With binary-encounter-Bethe (BEB) theory on Hartree-Fock orbitals with an ωB97M-V threshold, we obtain for gaseous NClBr2 (name: dibromochloroamine) (remark: not checked against measurements) a total ionization cross section at an incident electron energy of 10 eV of 0.0164 Å², a total ionization cross section at an incident electron energy of 12 eV of 0.380 Å², a total ionization cross section at an incident electron energy of 15 eV of 2.03 Å², a total ionization cross section at an incident electron energy of 20 eV of 4.94 Å², a total ionization cross section at an incident electron energy of 30 eV of 8.79 Å² and a total ionization cross section at an incident electron energy of 50 eV of 11.8 Å².